Computed values

Compound & Space group & Case & Theory & Remark & Result \\
\hline
reaction Co(tmeda)Cl2* + BH2* → Co(tmeda)Cl* + BH2Cl* on Co(0001) & - & tmeda: tetramethylethylenediamine & optB88-vdW//rev-vdW-DF2 & this method puts whole depositions too far uphill; a bond is so stretched that an adsorbate may be little more than its pieces; a pose with a barely broken bond is lower & reaction energy with each species adsorbed separately 0.24 eV \\
interstitial H in amorphous In-Sc oxide (In:Sc = 5:1) & - & - & HSE06 (relaxed in HSE06) & a learned potential made the glass; not checked against measurements; leaves out levels buried in the valence band; some of its traps are shallow in r2SCAN, and may ionise in a larger cell & std. dev. over sites of the occupied Kohn-Sham defect eigenvalue, charge -1, hydroxyl adjacent to two trapped electrons 0.24 eV \\
alpha-cristobalite SiO2 (101) surface, single silanol coverage 4.9 /nm² & - & reaction O-Sb(OEt)2* + Te(SiMe3)2 → O-Sb(OEt)(Te(SiMe3))* + SiMe3(OEt) (ligand swap with a co-reactant; following O-H* + Sb(OEt)3 → O-Sb(OEt)2* + EtOH; the grafted Sb is bonded to one O of the surface), in-plane supercell area 1.63 nm² & rev-vdW-DF2//r²SCAN+rVV10 & not checked against measurements & precursor-state adsorption energy before reaction (negative = bound) -0.74 eV; net reaction energy including product desorption, from separated reactants to separated products -0.84 eV; reaction energy from separated reactants to adsorbed products, before desorption -0.66 eV \\
cubic GaSb (gallium antimonide) & #216 & relaxed [111] tensile loading at a fixed hydrostatic pressure of 8 GPa, with the pressurized crystal as the stress and strain reference & DFT-r2SCAN & - & length of the most stretched Ga–Sb bond at 0% tensile strain 2.557 Å; length of the most stretched Ga–Sb bond at 1% tensile strain 2.567 Å; length of the most stretched Ga–Sb bond at 2.5% tensile strain 2.584 Å; length of the most stretched Ga–Sb bond at 5% tensile strain 2.616 Å; length of the most stretched Ga–Sb bond at 7.5% tensile strain 2.653 Å; length of the most stretched Ga–Sb bond at 10% tensile strain 2.695 Å \\
alpha-gallium(III) nitride & - & S-vacancy pair (SN–VN), charge +1, spin 1/2, about C1 symmetry, nucleus: Ga with 2 N at 1.95 Å, 1 S at 2.34 Å and 1 Ga at 2.62 Å, 3.16 Å from the atom with the most spin & r²SCAN on HSE06 geometries & the isotropic part lacks core polarization; in a test radical the isotropic part was over 25% off the all-electron value & ⁶⁹Ga isotropic hyperfine coupling 941 MHz; axial hyperfine coupling constant b of ⁶⁹Ga (with A∥ = a + 2b) 40.5 MHz \\
perovskite cell of 8 BaTiO3 units with co-substitution of 4 Ba by Sr and 4 Ti by Zr & - & single SQS realization, relaxed to zero stress then held at constant strain, P1 symmetry, a ≤ b ≤ c in the pseudocubic frame, monodomain state at 0 K & r²SCAN+rVV10 with PBEsol's Born charges and ε∞ & this method missed its lab check; the cell is polar, so this may be a frozen ferroelectric's response & directionally averaged static relative permittivity εr 60.9; εs along a 63.1; static κ along the b axis 62.8; total (ionic + electronic) dielectric constant in the c direction 56.7 \\
near-interface trivalent germanium (two Ge back bonds, one O back bond), GeO2 on Ge(001) & - & 0.9 Å into the Ge from interface 1, total charge 0, reaction: among the atoms of Ge-H + HCl, a step that breaks Ge-H and O-H and forms Ge-Cl and H-H & DFT-HSE06 & one path at one site in one model; a more direct path may be much lower; the products have a lower arrangement; not checked against measurements & reverse barrier 0.14 eV \\
hydroxylated monoclinic HfO2(001), with 7.6 bridging OH per nm², then modified (OH replaced by Cl: 1.9 per nm²) & - & recoil ejection of HfCl from the surface, kick along the outward normal to the group HfCl as a whole, which has 5 Hf-O bonds to the surface and whose Hf lies 2.25 Å below the highest atom, 1.06 nm² cell at 0 K, one trajectory after a recoil of 20.37 eV, the departing fragment being the kicked atoms with any ligands that hung on them, less any that have broken away & r²SCAN molecular dynamics & may be off, as the trajectory didn't conserve energy well & rise of the leaving fragment at t = 301.93 fs 6.50 Å \\
[Pb(C2HO4)(H2O)2]+ in aqueous media & - & distorted seesaw, singlet, ligand bound by 2 carboxyl O, protonated at carboxyl O; ligand, in any protonation state: oxalate & ωB97M-V/SMD//B3LYP-D4 with no outer waters & - & HOMO energy -10.495 eV; lowest virtual orbital energy εL (possibly a diffuse state) 0.271 eV; continuum-model energy of solvation -393.8 kJ mol⁻¹; electric dipole moment with respect to the center of mass 10.98 D \\
InGaZnO4 (amorphous, clean surface) & - & etch step *GaF + HF(g) → *GaF-F + H (on 1 O), where F is shared with In (HF splitting its H-F bond; once the site has reacted with 1 HF), at a site with one Ga that starts bonded to O at 1.87, O at 1.89, O at 1.90, O at 1.94 and F at 2.20 Å, 1.16 nm² cell & r²SCAN+rVV10 & one patch of a glass that a learned potential made; the reference surface relaxed to a lower form; the saddle covers only a later part of the step & computed band gap of the thin slab at the transition state, including surface states 1.87 eV \\
cubic Ga3AlP4 & #215 & Er-on-Al substitution (ErAl), alloy with ordered site occupancies, growth conditions best suited to forming the defect, μ_Er − μ_Er(elemental) = -2.61 eV, μ_Al − μ_Al(elemental) = -0.44 eV & r²SCAN with HSE06 band edges & the defect may not keep this charge in a larger cell; the guest's 4f shell is frozen; not checked against measurements & defect formation energy at the valence band maximum (q = +1) 2.94 eV; defect formation energy at the valence band maximum (q = -1) 4.99 eV; defect formation energy at the valence band maximum (q = -2) 7.74 eV \\
amorphous Ga-Zn oxide (Ga:Zn = 2:1) & - & O atom (bonded to 2 Ga and 1 Zn; 3.19 Å from the defect) at an O vacancy (charge +2; the missing O was bonded to 3 Ga; nearest metals Ga at 1.9 Å, Ga at 1.9 Å, Ga at 2.1 Å, Ga at 3.2 Å and Zn at 3.5 Å) & HSE06 on r²SCAN geometries & such values missed their lab check; a learned potential made the glass; includes a lasting rearrangement of the glass & ¹⁷O QCC (C_Q) 4.45 MHz \\